Simulation summary

Task: estimate the rev-vdW-DF2 result for SiCl3CH3* on Ir(111).
Answer: C-H bond length of the adsorbed species 1.10 angstrom, C-Si bond length of the adsorbed species 1.84 angstrom and longest Si–Cl bond in the adsorbed species 2.07 angstrom

Q: What does RPBE on r2SCAN geometries give for In interstitial in a-Ta36Si14N50 (relaxed from the largest voids, mean over sites) (remark: not checked against measurements; a learned potential made the glass; the glass settled further at some sites)?
A: The formation energy with μ_In = E(bulk In) is 1.85 eV.

Q: What does r2SCAN+rVV10 give for an isolated Mo adatom on Cu(111) whose top layer contains Au at a fraction of 1/4 (remark: this method missed its lab check on metal adatoms; the added element's arrangement is assumed)?
A: The adatom binding energy relative to the free atom (negative = bound) is -2.597 eV.

Q: What does scalar-relativistic r2SCAN give for the calcium–titanium neutral-atom pair in isolation (lowest electronic state found, positive if the Ti end is positive)?
A: The electric dipole moment at an internuclear distance of 0.5 Å is 1.25 D, the electric dipole moment at an internuclear distance of 0.6 Å is 1.19 D, the electric dipole moment at an internuclear distance of 0.7 Å is 1.11 D, the electric dipole moment at an internuclear distance of 0.8 Å is 0.81 D, the electric dipole moment at an internuclear distance of 0.9 Å is 0.73 D and the electric dipole moment at an internuclear distance of 1 Å is 0.29 D.

Q: What does r2SCAN+rVV10//rev-vdW-DF2 give for the reaction Ti(N(CH3)2)4(g) + 3/2 [AlI3]2(g) + 5/2 H2(g) → Al3Ti(s) + 4 CH3NCH2(g) + 9 HI(g) (remark: this method missed its lab check, putting depositions too far uphill)?
A: The ΔE_rxn (electronic) is 15.73 eV, the ΔrG at 200 °C, pi = 1 bar for every gas is 9.26 eV, the ΔrG at 300 °C, pi = 1 bar for every gas is 8.12 eV and the ΔrG at 400 °C, pi = 1 bar for every gas is 6.98 eV.

Q: What does ωB97M-V/SMD//B3LYP-D4 give for the first transition state in the aqueous cleavage of the Si-O bond of Si(OH)2F-OSiH3 (a cluster model of SiO2) by acid hydrolysis with H3O⁺ (2 further explicit waters, etchant at 1 mol/L, associative path; at this point: Si-O forms and H transfer)?
A: The Wiberg bond index (WBI) for the Si-O bond to the departing group is 0.54, the IAO partial charge of the central Si is 1.94 e, the IAO partial charge of the leaving oxygen atom is -0.94 e and the WBI(Si–O, forming) is 0.31.

Task: estimate the DD-RSH-CAM result for Li on Al's site in α-Al2O3 (R-3c) (remark: the host's gap may be too wide).
Answer: (2+/+) charge transition level above the VBM 0.87 eV, (2+/+) charge transition level below the CBM 9.11 eV, (+/0) charge transition level above the VBM 2.07 eV, (+/0) charge transition level below the CBM 7.91 eV, (0/-) charge transition level above the VBM 2.42 eV and (0/-) charge transition level below the CBM 7.56 eV

Task: estimate the RPBE + Boltzmann transport with electron-phonon scattering result for body-centered cubic Ta (remark: the same calculation in r2SCAN missed its lab check on Hall coefficients for a constant mean free path).
Answer: ordinary Hall coefficient R0 in the weak-field limit at 295 K (negative for electron-like carriers) 1.03 ×10⁻¹⁰ m³/C and phonon-limited Hall mobility μH at 295 K 7.4 cm²/(V s)

Task: estimate the RPBE//r2SCAN+rVV10 result for the etch step *RuF5 + *F → RuF6(g) (the Ru is an adatom, and takes F from the terrace) on Ru(0001) with 4.0 F/nm² on the terrace (1.01 nm² cell) (remark: not checked against measurements).
Answer: reaction energy to the adsorbed product in its lowest form found 0.59 eV

Q: What does r2SCAN+rVV10 give for the 180° domain wall parallel to (21-30) in MgS (wurtzite, P6_3mc) (an IDB* with a kink every 2½ cells, whose step moves those kinks)?
A: The average bond length of Mg in the domain interior is 2.445 angstrom, the lav(Mg), domain wall is 2.443 angstrom and the mean bond length about Mg atoms at the energy maximum along the wall-migration path is 2.439 angstrom.

Q: What does ωB97M-V without VV10//ωB97X-D3(BJ) give for gaseous BH2(NMe2) (name: (dimethylamino)borane)?
A: The permanent dipole moment (PDM) is 1.96 D.

Task: estimate the r2SCAN with semicore states result for an O atom (bonded to 2 Ga at 1.80 to 1.81 Å) in amorphous Ga2O3 (defect-free, quenched sample 2) (remark: such values missed their lab check; a learned potential made the glass).
Answer: ¹⁷O quadrupole coupling C_Q (eQV_zz/h) -6.75 MHz